- single arsenic vacancy near the interface of fully strained Al0.25Ga0.75As on (001)-oriented GaAs, distance from interface 1 into GaAs = 0.7 Å, 4 bonds to Ga: DFT-HSE06 (remark: one site in one model; a metastable level; the defect moves or rebonds away from this site; not converged with the cell's size; this method missed its lab check; includes rebonding) vertical transition level relative to the valence band maximum of GaAs, q = -1 → -2 1.62 eV, Franck-Condon relaxation energy in charge state -2 after the vertical transition from -1 0.42 eV, vertical transition level relative to the valence band maximum of GaAs, q = -2 → -1 0.38 eV, Franck-Condon relaxation energy in charge state -1 after the vertical transition from -2 0.82 eV, configuration-coordinate difference ΔQ between the -1 and -2 charge states 18.9 amu^½ Å